Simulation summary

| Formula | Space group | Case | Method | Remark | Result |
|---|---|---|---|---|---|
| CoGa$_{0.5}$Zr$_{0.5}$ | #221 | random solid solution | r2SCAN | - | mean abs. μ$_{spin}$ in Co spheres 1.00 μB; mean abs. μ$_{spin}$ in Zr spheres 0.20 μB |
| La$_{3}$ONS$_{2}$ | #12 | C incorporated on the N sublattice (CN) | HSE06 | - | (+/2+) CTL above the VBM 0.73 eV; (+/2+) CTL below the CBM 2.20 eV; (0/+) CTL above the VBM 1.16 eV; (0/+) CTL below the CBM 1.77 eV; (−/0) CTL above the VBM 1.84 eV; (−/0) CTL below the CBM 1.09 eV |
| PbSnTe2 | R3m | Tl on Pb's site, in the growth that favours it most | r2SCAN+rVV10 with HSE06 band edges | further charges may be stable | formation energy at the VBM for charge state -1 -0.04 eV |
| La$_{2}$NiAgZn | #11 | (001) slab, top layer LaAg, then Zn | r2SCAN | - | Ag surface-atom displacement along the outward normal, referenced to the slab center -0.17 angstrom; La surface-atom displacement along the outward normal, referenced to the slab center -0.02 angstrom |
| rutile GeO2 | P42/mnm | Si on Ge's site next to a vacancy of O | HSE06 | - | (0/2+) CTL above the VBM 2.69 eV; (0/2+) CTL below the CBM 1.05 eV |
| C$_{3}$H$_{4}$KN$_{7}$O | #4 | (100) slab, top layer 2 H, then CN (out of CH$_{2}$N), a half layer of N$_{4}$O$_{2}$, C, 2 H (out of CH$_{2}$N) and C | r2SCAN+rVV10 | - | surface energy per unit area 0.3 J/m^2 |
| NdCo12B6 | R-3m | (10-11) surface, ending in 2 Co over Co | r2SCAN | - | WF 4.2 eV |
| Ag2PO3F | C2/c | Fe on Ag's site, site 4e at 0 0.03 0.25, in the growth that favours it most | r2SCAN with HSE06 band edges | further charges may be stable | defect formation energy at mid-gap 2.02 eV |
| rocksaline MgMoN$_{2}$ | - | Mo-on-Mg antisite (MoMg) | r2SCAN with HSE06 band edges | further charges may be stable | unpaired-electron count n$_{unp}$ at a net charge of +1 3 |
| Ra$_{2}$SrSe$_{3}$ | #164 | vacant Sr site (VSr) | r2SCAN+rVV10 with HSE06 band edges | - | luminescence band width at 300 K for capture of an electron by the defect with charge -1 0.37 eV |
| skutterudite CoAs$_{3}$ | #204 | H interstitial defect ($\mathrm{H_{i}}$), at the chemical potential limit most favorable to the defect | r2SCAN with HSE06 band edges | - | defect formation energy at mid-gap 1.67 eV |
| Tl$_{2}$HfSe$_{3}$ | #11 | (001) slab, top layer a half layer of Tl, then Se | r2SCAN+rVV10 | - | direction-averaged surface stress (tensile positive) 0.1 N/m |